r²SCAN+rVV10 predicts that a surface Ru atom (bonded to 6 Al and 4 Ru, and to 2 C and Ru of the adsorbate; 0.3 Å above the adsorbate-free surface's top heavy atom; one of 2 alike) beside intact adsorbed (2,4-dimethylpentadienyl)(ethylcyclopentadienyl)ruthenium on bare, unpassivated (110) RuAl (adsorption density 1.00 nm⁻²) (remark: partly dissociated, with a bond stretched by over 18%) has a bond length from surface Ru to adsorbate Ru of 2.76 Å.